{"compound": "InGaZnO4 in the amorphous phase", "system": "O atom (neighbours Ga at 1.89 Å (which has 4 O), Zn at 1.91 Å (3 O), Zn at 2.09 Å (4 O), In at 2.33 Å (4 O); 3.5 Å from the defect) at an O vacancy holding one H (charge -1; as H on metal; the missing O was bonded to 3 In; nearest metals In at 1.7 Å, In at 1.8 Å, In at 2.2 Å, Zn at 3.1 Å and In at 3.2 Å)", "method": "r²SCAN", "remark": "not checked against measurements; a learned potential made the glass; it may ionize in a larger cell; metals trap two of the electrons, and in HSE06 such forms are almost never as stable as charge +1; without the cell's charged background, about 0.2 eV higher per unit of positive charge; with the core hole its sign may differ", "O 1s binding energy shift in the initial-state approximation, relative to the O mean in the pristine film [eV]": 0.49, "initial-state O 1s core-level binding energy shift relative to the same atom in the defect-free structure [eV]": -0.41}
{"compound": "amorphous In-Ga-Zn oxide (In:Ga:Zn = 1:3:2)", "system": "O atom (bonded to 2 In and 2 Zn; 2.60 Å from the defect) at interstitial H (charge +1; as a hydroxyl; nearest metals Ga at 2.4 Å, In at 2.5 Å, In at 2.5 Å, Zn at 2.7 Å and Ga at 2.9 Å)", "method": "r²SCAN", "remark": "not checked against measurements; a learned potential made the glass; without the cell's charged background, about 0.2 eV higher per unit of positive charge; with the core hole its sign may differ", "O 1s binding energy shift in the initial-state approximation, relative to the O mean in the pristine film [eV]": 0.11, "initial-state O 1s core-level binding energy shift relative to the same atom in the defect-free structure [eV]": -0.05}
{"compound": "Ga2O3 in the amorphous phase", "system": "O atom (bonded to 3 Ga; 2.55 Å from the defect) at an O vacancy (charge +2; the missing O was bonded to 3 Ga; nearest metals Ga at 2.4 Å, Ga at 2.5 Å, Ga at 2.7 Å, Ga at 3.1 Å and Ga at 3.7 Å)", "method": "r²SCAN", "remark": "not checked against measurements; a learned potential made the glass; includes a lasting rearrangement of the glass; without the cell's charged background, about 0.2 eV higher per unit of positive charge; with the core hole its sign may differ", "O 1s binding energy shift in the initial-state approximation, relative to the O mean in the pristine film [eV]": 0.74, "initial-state O 1s core-level binding energy shift relative to the same atom in the defect-free structure [eV]": 0.61}
{"compound": "amorphous In-Ga-Zn oxide (In:Ga:Zn = 3:2:1)", "system": "O atom (bonded to 3 In and 1 Zn; 2.63 Å from the defect) at an O vacancy holding one H (charge -1; as H on metal; the missing O was bonded to 4 In; nearest metals In at 1.9 Å, In at 2.1 Å, In at 2.4 Å, In at 2.9 Å and Ga at 3.5 Å)", "method": "r²SCAN", "remark": "not checked against measurements; a learned potential made the glass; it may ionize in a larger cell; metals trap two of the electrons, and in HSE06 such forms are almost never as stable as charge +1; without the cell's charged background, about 0.2 eV higher per unit of positive charge; with the core hole its sign may differ", "O 1s binding energy shift in the initial-state approximation, relative to the O mean in the pristine film [eV]": -0.25, "initial-state O 1s core-level binding energy shift relative to the same atom in the defect-free structure [eV]": -0.05}
{"compound": "In-Zn-O in the amorphous phase (In:Zn at. ratio 1:1)", "system": "O atom (bonded to 1 In and 2 Zn; 1.69 Å from the defect) at interstitial H (charge +1; as a hydroxyl; nearest metals Zn at 2.5 Å, Zn at 2.5 Å, In at 2.6 Å, Zn at 2.9 Å and Zn at 2.9 Å)", "method": "r²SCAN", "remark": "not checked against measurements; a learned potential made the glass; without the cell's charged background, about 0.2 eV higher per unit of positive charge; with the core hole its sign may differ", "O 1s binding energy shift in the initial-state approximation, relative to the O mean in the pristine film [eV]": 0.59, "initial-state O 1s core-level binding energy shift relative to the same atom in the defect-free structure [eV]": 0.63}
{"compound": "amorphous oxide with a metal composition of In:Ga:Zn = 3:1:1", "system": "O atom (bonded to 3 In and 1 Zn; 2.91 Å from the defect) at an O vacancy holding one H (charge -1; as H on metal; the missing O was bonded to 2 In and 2 Zn; nearest metals Zn at 1.9 Å, In at 2.2 Å, In at 2.3 Å, Zn at 2.3 Å and Zn at 3.0 Å)", "method": "r²SCAN", "remark": "not checked against measurements; a learned potential made the glass; it may ionize in a larger cell; metals trap two of the electrons, and in HSE06 such forms are almost never as stable as charge +1; without the cell's charged background, about 0.2 eV higher per unit of positive charge; with the core hole its sign may differ", "O 1s binding energy shift in the initial-state approximation, relative to the O mean in the pristine film [eV]": 0.15, "initial-state O 1s core-level binding energy shift relative to the same atom in the defect-free structure [eV]": 0.03}
{"compound": "In-Zn-O in the amorphous phase (In:Zn at. ratio 1:3)", "system": "O atom (bonded to 2 In and 2 Zn; 3.87 Å from the defect) at an O vacancy (charge 0; the missing O was bonded to 1 In and 3 Zn; nearest metals Zn at 1.8 Å, Zn at 1.9 Å, In at 2.2 Å, Zn at 2.8 Å and Zn at 3.4 Å)", "method": "r²SCAN", "remark": "not checked against measurements; a learned potential made the glass; with the core hole its sign may differ", "O 1s binding energy shift in the initial-state approximation, relative to the O mean in the pristine film [eV]": -0.61, "initial-state O 1s core-level binding energy shift relative to the same atom in the defect-free structure [eV]": 0.01}
{"compound": "In-Zn-O in the amorphous phase (In:Zn at. ratio 1:2)", "system": "O atom (bonded to 1 In and 3 Zn; 3.38 Å from the defect) at interstitial H (charge -1; as H on metal; nearest metals Zn at 1.8 Å, In at 2.0 Å, In at 2.1 Å, Zn at 2.9 Å and Zn at 2.9 Å)", "method": "r²SCAN", "remark": "not checked against measurements; a learned potential made the glass; usually not the lowest form at this charge; includes a lasting rearrangement of the glass; without the cell's charged background, about 0.2 eV higher per unit of positive charge; with the core hole its sign may differ", "O 1s binding energy shift in the initial-state approximation, relative to the O mean in the pristine film [eV]": -0.03, "initial-state O 1s core-level binding energy shift relative to the same atom in the defect-free structure [eV]": 0.13}
{"compound": "amorphous In-Ga-Zn oxide (In:Ga:Zn = 5:1:6)", "system": "O atom (bonded to 3 In and 1 Ga; to 3 In without the defect; 2.64 Å from the defect) at an O vacancy holding one H (charge -1; as H on metal; the missing O was bonded to 3 In and 1 Ga; nearest metals In at 2.2 Å, In at 2.6 Å, Ga at 2.7 Å, In at 2.8 Å and In at 3.3 Å)", "method": "r²SCAN", "remark": "not checked against measurements; a learned potential made the glass; it may ionize in a larger cell; metals trap two of the electrons, and in HSE06 such forms are almost never as stable as charge +1; without the cell's charged background, about 0.2 eV higher per unit of positive charge; with the core hole its sign may differ", "O 1s binding energy shift in the initial-state approximation, relative to the O mean in the pristine film [eV]": 0.78, "initial-state O 1s core-level binding energy shift relative to the same atom in the defect-free structure [eV]": 1.08}
{"compound": "Ga-Zn-O in the amorphous phase (Ga:Zn at. ratio 1:1)", "system": "O atom (neighbours Ga at 1.82 Å (which has 4 O), Zn at 2.01 Å (3 O), Zn at 2.07 Å (4 O), Ga at 2.10 Å (5 O); 2.61 Å from the defect) at an O vacancy with one H 2.2 Å away (charge -1; as H on metal; the missing O was bonded to 1 Ga and 3 Zn; the metals nearest to the vacant site are Zn at 1.5 Å, Zn at 1.9 Å, Zn at 2.1 Å, Ga at 2.3 Å and Ga at 3.4 Å)", "method": "r²SCAN", "remark": "not checked against measurements; a learned potential made the glass; the structure isn't a minimum in HSE06; metals trap two of the electrons; without the cell's charged background, about 0.2 eV higher per unit of positive charge; with the core hole its sign may differ", "O 1s binding energy shift in the initial-state approximation, relative to the O mean in the pristine film [eV]": -0.46, "initial-state O 1s core-level binding energy shift relative to the same atom in the defect-free structure [eV]": -0.68}
{"compound": "amorphous In-Ga-Zn oxide (In:Ga:Zn = 1:1:4)", "system": "O atom (bonded to 4 Zn; 2.78 Å from the defect) at an O vacancy holding one H (charge -1; as H on metal; the missing O was bonded to 1 In, 1 Ga and 2 Zn; nearest metals Ga at 1.9 Å, Zn at 2.1 Å, In at 2.4 Å, Zn at 2.6 Å and In at 3.3 Å)", "method": "r²SCAN", "remark": "not checked against measurements; a learned potential made the glass; it may ionize in a larger cell; metals trap two of the electrons, and in HSE06 such forms are almost never as stable as charge +1; without the cell's charged background, about 0.2 eV higher per unit of positive charge; with the core hole its sign may differ", "O 1s binding energy shift in the initial-state approximation, relative to the O mean in the pristine film [eV]": 0.05, "initial-state O 1s core-level binding energy shift relative to the same atom in the defect-free structure [eV]": 0.10}
{"compound": "Ga-Zn-O in the amorphous phase (Ga:Zn at. ratio 1:2)", "system": "O atom (bonded to 1 Ga and 2 Zn; 3.07 Å from the defect) at interstitial H (charge -1; as H on metal; nearest metals Zn at 1.7 Å, Zn at 1.8 Å, Zn at 2.7 Å, Zn at 3.0 Å and Zn at 3.3 Å)", "method": "r²SCAN", "remark": "not checked against measurements; a learned potential made the glass; usually not the lowest form at this charge; includes a lasting rearrangement of the glass; without the cell's charged background, about 0.2 eV higher per unit of positive charge; with the core hole its sign may differ", "O 1s binding energy shift in the initial-state approximation, relative to the O mean in the pristine film [eV]": -0.26, "initial-state O 1s core-level binding energy shift relative to the same atom in the defect-free structure [eV]": 0.03}